crystal, symmetry, theory, result
NiSnY, "P-62m, No. 189", r2SCAN, mean Bader charge (Y) 1.60 e; mean Bader charge (Ni) -1.05 e; mean Bader charge (Sn) -0.55 e
AuCa2Ga7, "P4mm, No. 99", r2SCAN, mean Bader charge (Ca) 1.42 e; mean Bader charge (Au) -1.30 e; mean Bader charge (Ga) -0.22 e
CuHfZn2, "Cmcm, No. 63", r2SCAN, mean Bader charge (Hf) 1.43 e; mean Bader charge (Cu) -0.74 e; mean Bader charge (Zn) -0.34 e
CsF6HgNa, "P312, No. 149", r2SCAN, mean Bader charge (Cs) 0.96 e; mean Bader charge (Na) 0.91 e; mean Bader charge (Hg) 1.80 e; mean Bader charge (F) -0.61 e
C10H8ClN3O4, "P21, No. 4", r²SCAN+rVV10, mean Bader charge (C) 0.41 e; mean Bader charge (H) 0.25 e; mean Bader charge (O) -0.88 e; mean Bader charge (N) -0.79 e; mean Bader charge (Cl) -0.22 e
Ba3IrO6Sr, "R-3c, No. 167", r2SCAN, mean Bader charge (Ba) 1.53 e; mean Bader charge (Sr) 1.52 e; mean Bader charge (Ir) 1.58 e; mean Bader charge (O) -1.28 e
Ba5I4Pd, "C2/m, No. 12", r²SCAN+rVV10, mean Bader charge (Ba) 1.19 e; mean Bader charge (Pd) -2.16 e; mean Bader charge (I) -0.94 e
As4La2MnRh3, "P-4m2, No. 115", r2SCAN, mean Bader charge (La) 1.59 e; mean Bader charge (Mn) 0.74 e; mean Bader charge (Rh) -0.58 e; mean Bader charge (As) -0.54 e
In8La, "I4/mmm, No. 139", r2SCAN, mean Bader charge (La) 1.33 e; mean Bader charge (In) -0.17 e
AgBaCaSr, "P4mm, No. 99", r2SCAN, mean Bader charge (Ba) 0.82 e; mean Bader charge (Sr) 0.33 e; mean Bader charge (Ca) 0.55 e; mean Bader charge (Ag) -1.69 e
BaGaMg2, "P4/nmm, No. 129", r2SCAN, mean Bader charge (Ba) 1.07 e; mean Bader charge (Mg) 0.71 e; mean Bader charge (Ga) -2.49 e
Ir2RhW, "Amm2, No. 38", r2SCAN, mean Bader charge (W) 1.28 e; mean Bader charge (Rh) -0.25 e; mean Bader charge (Ir) -0.51 e
Fe3Ga9Y2, "Cmcm, No. 63", r2SCAN, mean Bader charge (Y) 1.59 e; mean Bader charge (Fe) -0.18 e; mean Bader charge (Ga) -0.29 e
Ba2HfMnO6, "Fm-3m, No. 225", r²SCAN+U, mean Bader charge (Ba) 1.57 e; mean Bader charge (Mn) 2.03 e; mean Bader charge (Hf) 2.64 e; mean Bader charge (O) -1.30 e
PdPtSr5, "P21/m, No. 11", r2SCAN, mean Bader charge (Sr) 0.95 e; mean Bader charge (Pd) -2.29 e; mean Bader charge (Pt) -2.46 e
BaCl6NaSc, "P-31c, No. 163", r²SCAN+rVV10, mean Bader charge (Na) 0.88 e; mean Bader charge (Ba) 1.66 e; mean Bader charge (Sc) 2.04 e; mean Bader charge (Cl) -0.76 e
Br2Cl3Np, "Imm2, No. 44", r²SCAN+rVV10, mean Bader charge (Np) 2.27 e; mean Bader charge (Br) -0.36 e; mean Bader charge (Cl) -0.51 e
ε-InNi, "P6/mmm, No. 191", r2SCAN, mean Bader charge (Ni) -0.37 e; mean Bader charge (In) 0.37 e
Y2In3Ge, Pmm2, r2SCAN, mean Bader charge (Y) 1.53 e; mean Bader charge (In) -0.64 e; mean Bader charge (Ge) -1.14 e
GaMg4Pd, "C2/c, No. 15", r2SCAN, mean Bader charge (Mg) 1.40 e; mean Bader charge (Pd) -2.77 e; mean Bader charge (Ga) -2.82 e
AsMgNi, "Pnma, No. 62", r2SCAN, mean Bader charge (Mg) 1.65 e; mean Bader charge (Ni) -0.33 e; mean Bader charge (As) -1.32 e
tavorite-type vanadium fluorophosphate, -, r²SCAN+U, mean Bader charge (V) 2.37 e; mean Bader charge (P) 3.90 e; mean Bader charge (O) -1.40 e; mean Bader charge (F) -0.69 e
ZnCoIrO6, P-31c, r²SCAN+U, mean Bader charge (Zn) 1.47 e; mean Bader charge (Co) 1.57 e; mean Bader charge (Ir) 2.34 e; mean Bader charge (O) -0.89 e
C15 Ir2Nd, -, r2SCAN, mean Bader charge (Nd) 1.56 e; mean Bader charge (Ir) -0.78 e
AlFeHf2, "P4/mmm, No. 123", r2SCAN, mean Bader charge (Hf) 1.03 e; mean Bader charge (Fe) -1.20 e; mean Bader charge (Al) -0.87 e
Hf(HPO4)2·H2O, P21/c, r²SCAN+rVV10, mean Bader charge (Hf) 2.86 e; mean Bader charge (H) 0.64 e; mean Bader charge (P) 3.91 e; mean Bader charge (O) -1.47 e
PtZnZr2, "P4/mmm, No. 123", r2SCAN, mean Bader charge (Zr) 1.41 e; mean Bader charge (Pt) -1.86 e; mean Bader charge (Zn) -0.95 e
Au5Sb, "C2/m, No. 12", r2SCAN, mean Bader charge (Au) -0.14 e; mean Bader charge (Sb) 0.68 e
BiMg3Rh, "Pm, No. 6", r2SCAN, mean Bader charge (Mg) 1.31 e; mean Bader charge (Rh) -2.60 e; mean Bader charge (Bi) -1.32 e
BaGaGe2Pd, "I-4m2, No. 119", r2SCAN, mean Bader charge (Ba) 1.23 e; mean Bader charge (Pd) -0.59 e; mean Bader charge (Ga) 0.17 e; mean Bader charge (Ge) -0.41 e
CuMg2Se3, "P63/mcm, No. 193", r2SCAN, mean Bader charge (Cu) 0.47 e; mean Bader charge (Mg) 1.68 e; mean Bader charge (Se) -1.27 e
YRu4P2, P42/mnm, r2SCAN, mean Bader charge (Y) 1.75 e; mean Bader charge (Ru) -0.13 e; mean Bader charge (P) -0.63 e